| compound | space group | case | theory | remark | result |
|---|---|---|---|---|---|
| (110) Pt surface | I4/mmm, no. 139 | 7.1 Å thick film | WC | - | density of states within about 0.2 eV of the Fermi level 1.760 states/eV per atom |
| RuRh3Co2 intermetallic | P3m1, no. 156 | - | PBEsol | - | volume 13 Å³ per atom |
| Ga3InP2As2 | R3m, no. 160 | N_{P} (next to 3 Ga and 1 In), 1 of 8 replaced | CAM-B3LYP | doubtful: the run may have ended in a false, metastable or unconverged electronic or spin state | calculated gap between filled and empty levels 0.000 eV |
| ordered GaP0.5As0.5 | Pmc2_1, no. 26 | V_{Ga}^{×} (site 3 of 4), pure-element reservoirs, 32-atom supercell | N12 | doubtful: it includes the strain energy of another functional's geometry | formation energy 3.6 eV |
| Ag3Al intermetallic | P-6m2, no. 187 | (11-20) surface, 8.7 Å thick film | PET-OMat-S (machine-learned potential) | - | surface energy 0.9 J/m² |
| gold iodide AuI | C2/m, no. 12 | - | sX-LDA | - | calculated band gap 2.1 eV |
| Pd5Sn intermetallic | R32, no. 155 | (10-10) surface, 5.5 Å thick film | PBEsol | - | calculated band gap 0.0 eV |
| plutonium iridium rhodium boride Pu2Ir3Rh3B4 | P6/mmm, no. 191 | Ir_{Rh}^{×}, 24-site supercell | PBEsol | - | density of states within about 0.4 eV of the Fermi level 1.059 states/eV per atom; spin polarisation near the Fermi level 74.83 %; net spin moment of the cell 20.84 μB; largest spin moment on one atom 4.819 μB |
| Cd3Zn5Hg2S2Te8 | P1, no. 1 | - | HSE06 | - | calculated band gap 1.5 eV |
| Zr2CoPt intermetallic | Pmc2_1, no. 26 | - | HSE03 | - | density of states within about 0.4 eV of the Fermi level 0.606 states/eV per atom |
| strontium rhenium oxide SrReO3 | C2/m, no. 12 | - | PBEsol | - | formation energy -2.2 eV per atom |
| barium zinc oxide BaZnO2 | Pna2_1, no. 33 | - | r2SCAN | - | lattice constant a 6.340 Å; lattice constant b 7.341 Å; lattice constant c 5.862 Å; density 5.714 g/cm³; mean distance to the nearest neighbour 2.109 Å; shortest distance between two atoms 1.966 Å |
| Ga4SeS3 | C2/m | sheet, 1 layer | rVV10 | - | formation energy -0.6 eV per atom |
| U4B3C5 | Pmm2, no. 25 | Sc_{U} (site 1 of 4), doped with 25% scandium | HSE06 | - | density of states within about 0.4 eV of the Fermi level 0.434 states/eV per atom |
| Cu3Sn intermetallic | P6_3/mmc, no. 194 | (0001) surface, 6.4 Å thick film | r2SCAN | - | density of states within about 0.2 eV of the Fermi level 0.386 states/eV per atom |
| In3P2Sb | Pmm2, no. 25 | - | PET-OMat-S (machine-learned potential) | - | bulk modulus 48 GPa |
| Sc5Ru4In intermetallic | P4/mmm, no. 123 | - | PET-MAD-S 1.6 (machine-learned potential) | - | bulk modulus 105 GPa |
| D03-type AlV3 | - | - | PBEsol | - | density of states within about 0.2 eV of the Fermi level 0.925 states/eV per atom; mean Fermi velocity 1.459 10⁵ m/s |
| IrPt2Al3 intermetallic | Fmmm, no. 69 | Zn_{Al} (next to 4 Al, 2 Ir and 6 Pt), 1 of 12 replaced | rev-vdW-DF2 | - | density of states within about 0.4 eV of the Fermi level 0.229 states/eV per atom |
| (110) In3CuAu2Y2Ca surface | Amm2, no. 38 | 7.1 Å thick film | SOGGA | doubtful: it includes the strain energy of another functional's geometry | surface energy 1.3 J/m² |
| cesium magnesium zinc arsenide CsMg2Zn2As3 | Pmmm, no. 47 | - | WC | - | calculated widest gap near the Fermi level 0.676 eV; calculated gap between filled and empty levels 0.676 eV |
| (11-20) Ca2NH surface | R-3m, no. 166 | 3.5 Å thick film | HSE06 | - | distance between the film's outermost nuclei 1.481 Å; shortest distance between two atoms 2.186 Å |
| Mn2Cl2BrI | Cm, no. 8 | V_{Cl}^{×} (site 1 of 2), 24-site supercell | DD-RSH-CAM | doubtful: the cell, or its vacuum, may be too small for this result | calculated widest gap near the Fermi level 2.518 eV; calculated gap between filled and empty levels 1.306 eV |
| Ru3CoAl4 intermetallic | P4/mmm, no. 123 | Ga_{Co}, 1 of 4 replaced | PBEsol | - | substitution energy 0.7 eV |